DFT results

bare Mo(110), band of the C-C stretch of C bonded to three C and Ru (mixed with the antisymmetric deformation of CH3 bonded to C; one mode per cell) at the reacting site after the step Ru(dmbd)(CO)3 → Ru(dmbd)(CO)2* + CO* (dmbd = 2,3-dimethylbutadiene), 1.1 nm² cell; GGA-PBEsol (remark: the product may have lower forms); average length of the bonds undergoing the stretching vibration: 1.437 Å